α-alumina (space group #167), C incorporated on the O sublattice by r2SCAN with HSE06 band edges (remark: a further charge may be stable) -> highest thermodynamically stable charge state 4 e, lowest stable charge state q -2 e
HfI<sub>4</sub> on W(110) precovered with 0.5 ML O in threefold hollow sites, (2×1) cell, molecularly adsorbed at 0.88 per nm² by r2SCAN+rVV10 -> net QTAIM charge of the adsorbate 0.39 e, adsorbate-induced work-function shift, Δφ -0.12 eV
BuOH adsorbed on bare RuO2(110), molecularly adsorbed at 0.85 per nm² by r2SCAN+rVV10 (remark: the slab's magnetism is unchecked; the slab's magnetism is probably much exaggerated) -> net QTAIM charge of the adsorbate 0.18 e, adsorbate-induced work-function shift, Δφ -0.96 eV, absolute net spin population of the adsorbate from Hirshfeld analysis 0.01 μ_B
bare cubic TaN(100), distorted, C atom (bonded to H and 2 C, and to Ta of the surface) of intact adsorbed hexafluoroacetylacetone (enol), coverage 0.65 per nm² by r2SCAN+rVV10 (remark: the thin slab distorts; the surface is metastable, as it has a lower form) -> length of the C–H bond 1.08 Å, shortest C–C bond length 1.37 Å, longest C–C bond length 1.48 Å, interatomic distance of the C-Ta bond (adsorbate to substrate) 2.82 Å, vertical offset Δz from the highest non-H atom of the pre-adsorption surface 1.9 Å
Sc–Se pair (neutral atoms, isolated), lowest electronic state found, relative to the separated-atom limit by scalar-relativistic ωB97M-V (remark: not checked against measurements) -> pair interaction energy at an interatomic distance of 2 Å -2.913 eV
pristine Si(001)(2×1), band of the bend of SiH bonded to three Si (2 modes per cell) at the reacting site after the step SiH3CH3(g) → SiH2CH3* + H* (at neighbouring atoms of two dimers in one row (bare Si and bare Ge)), lateral cell size 2.4 nm² by r2SCAN+rVV10 (remark: the product may have lower forms) -> intensity-weighted band centre (harmonic) 625 1/cm, ω<sub>harm</sub> (D in place of H) 459 1/cm
AlCl2F(ads) → AlClF(ads) + Cl(ads) on IrAl(110) with mixed Al/Ir termination by harmonic transition-state theory on rev-vdW-DF2 (remark: this method missed its lab check on barriers) -> log10 of the forward rate constant in s⁻¹ at 200 °C 8.9, log10 of the forward rate constant in s⁻¹ at 300 °C 9.6, log10 of the forward rate constant in s⁻¹ at 400 °C 10.0, log10(k<sub>rev</sub>/s⁻¹) at 300 °C, per site at unit coverages 9.3, log10 of the reactive sticking coefficient at 300 °C 0.0
a-InGaZnO (In:Ga:Zn = 1:2:1), Zn atom (bonded to 4 O; 3.99 Å from the defect) at an O vacancy (charge 0; the missing O was bonded to 3 Ga; nearest metals Ga at 1.6 Å, Ga at 1.6 Å, Ga at 2.4 Å, Ga at 3.2 Å and Zn at 3.4 Å) by HSE06 on r2SCAN geometries (remark: such values missed their lab check; a learned potential made the glass) -> C_Q (e²qQ/h) of ⁶⁷Zn -17.8 MHz